Calculated properties

compound, space group, system, theory, remark, energy of substitution [eV]
chalcopyrite CuInTe2, -, "Sc_Cu center, substitution level 1/8", r2SCAN+D3(BJ)-ATM, doubtful, -0.62
CaBi2RuO6, R3, "Cd substituting for Bi (site 1 of 2), 1 in 6", DFT-PBEsol, -, -0.07
Nb3B2, #127, "N_B center, substitution level 1/12", PET-OMat-S (machine-learned potential), -, 1.30
Ge5Si2C, #35, "As_C center, substitution level 1/4", DFT-PBEsol, -, -1.95
La2TiIr4Ge3, #21, "Mn_Ir center (site 1 of 3), substitution level 1/12", TM, doubtful: it includes the strain energy of another functional's geometry, 0.98
HfZrV4, F-43m, "W substituting for Hf, 1 in 4", PET-OMAD-S (machine-learned potential), -, -0.08
NbWS2Te2, -, "Se_S center (next to 2 Nb and 1 W) in a sheet, substitution level 1/12", DFT-PBEsol, "doubtful: the cells may differ in a second way, such as a distortion that only some of them made, so their differences needn't come from the stated change", 0.51
FePd3, P63/mmc, "Cr substituting for Fe, 1 in 6", PET-OMat-S (machine-learned potential), -, 0.24
Sc3AlO6, #12, "Ti_Sc center (5-fold site), substitution level 1/12", DFT-HSE06, -, 1.63
ordered Mg0.375Cd0.25Zn0.375S, #6, "Sb_Mg center (site 3 of 3), substitution level 1/6", SOGGA, doubtful: it includes the strain energy of another functional's geometry, 4.20
CaNbIr2Al, #119, "Sn_Al center, substitution level 1/5", DFT-r2SCAN, -, 1.03
RbNa2TaSe4, #121, "P_Se center, substitution level 1/16", DFT-HSE06, doubtful: it includes the strain energy of another functional's geometry, 3.11
SnAs, -, "P_As center in a sheet, substitution level 1/18", DFT-r2SCAN, -, 0.19
cubic Laves phase ScIr2, -, "Nb_Sc center, substitution level 1/8", MS2, doubtful: it includes the strain energy of another functional's geometry, 1.64
V4N3, #139, "Ti_V center (5-fold site), substitution level 1/20", MACE-MPA-0 (machine-learned potential), -, -1.05
ordered LaGa0.5Al3.5, #99, "Y_La center (next to 12 Al and 4 Ga), substitution level 1/8", SG4, doubtful: it includes the strain energy of another functional's geometry, 0.59
TaWMo2N4, #164, "Mn_Mo center, substitution level 1/8", SevenNet-0 (machine-learned potential), -, 0.28
Mg3PtAl3Ge2, #189, "Si_Ge center, substitution level 1/6", DFT-PBEsol, -, 0.23
WRh3, P63/mmc, "Na substituting for W, 1 in 6", DFT-r2SCAN, -, 1.80
Ta2O5, Cmmm, "Er substituting for Ta, 1 in 12", DFT-PBEsol, -, 3.48
Sc3InAl3N7, Cm, "Mg substituting for Sc (site 3 of 3), 1 in 9", r2SCAN+rVV10, -, 3.32
CsHIF7, #2, "Tl_Cs center, substitution level 1/4", DFT-r2SCAN, -, 2.58
Nb2AlC MAX phase, -, "Pt_Al center, substitution level 1/8", DFT-PBEsol, doubtful, 0.17
NaBa3Ru2O9, #164, "Ca_Ba center (site 1 of 2), substitution level 1/6", DFT-PBEsol, -, 0.60
PbS2, #205, "In_Pb center, substitution level 1/16", AM05, doubtful: it includes the strain energy of another functional's geometry, 0.41
Fe5Pt4Ni4, P-1, "Ga substituting for Fe (next to 4 Fe, 3 Ni and 5 Pt), 1 in 10", DFT-HSE06, doubtful: it includes the strain energy of another functional's geometry, -0.69
CdRh2O4, #141, "Ir_Rh center, substitution level 1/8", DFT-PBEsol, -, 0.77
RuIrNi2Al4, R-3m, "Pt substituting for Ir, 1 in 4", PET-MAD-S 1.6 (machine-learned potential), -, -0.12
ScGe2TaO8, #82, "W_Ta center, substitution level 1/4", DFT-PBEsol, -, 3.80
ordered In0.25Al0.75P0.75As0.25, #25, "Ge_P center (site 3 of 3), substitution level 1/12", DFT-PBEsol, -, 2.18
Ti3VC3, #63, "Hf_Ti center (site 2 of 2), substitution level 1/12", r2SCAN+SOC, doubtful: it includes the strain energy of another functional's geometry, 0.10
A15 V3Au, Pm-3n, "As substituting for Au, 1 in 8", MS-PBEl, doubtful: it includes the strain energy of another functional's geometry, -1.64